Computed values

1. Ba3Fe2SnO9 [P4/mmm], Cr substituting for Fe, 1 in 4: r2SCAN+rVV10 net spin magnetization integrated over the cell 14 μB
2. wurtzite-stannite Cu2CdSiS4, Fe atom occupying a Cu lattice site, 1 in 8: DFT-PBEsol net spin magnetization integrated over the cell 3 μB, largest single-site spin moment (m_max) 2.445 μB
3. fergusonite YNbO4, In atom occupying a Nb lattice site, 1 in 4: r2SCAN+rVV10 net spin magnetization integrated over the cell 2 μB, largest single-site spin moment (m_max) 0.624 μB
4. orthorhombic Li2MnBr4 [Cmmm, no. 65], Cl atom occupying a Br lattice site (5-fold site), 1 in 16: r2SCAN+rVV10 net spin magnetization integrated over the cell 20 μB, largest single-site spin moment (m_max) 4.598 μB
5. LiSr3IrO6 [R-3c], Ru substituting for Ir, 1 in 4: DFT-HSE06 (remark: doubtful) net spin magnetization integrated over the cell 2.999 μB, largest single-site spin moment (m_max) 1.247 μB
6. monoclinic Al8N7P [Cm, no. 8], neutral missing Al atom (site 2 of 8), 32-atom cell: DFT (LDA) (remark: doubtful) net spin magnetization integrated over the cell 0.055 μB, largest single-site spin moment (m_max) 0.004 μB
7. InAlS3 [C2/m], neutral Al interstitial, 30-atom cell: DFT (LDA) (remark: doubtful: the moment doesn't fit the electron count, so bands are partly filled on this k-mesh) net spin magnetization integrated over the cell 0.820 μB, largest single-site spin moment (m_max) 0.162 μB
8. antifluorite Mg2C, Sn atom occupying a Mg lattice site, 1 in 32: DFT-r2SCAN (remark: doubtful: the moment doesn't fit the electron count, so bands are partly filled on this k-mesh) net spin magnetization integrated over the cell 0.963 μB, largest single-site spin moment (m_max) 0.010 μB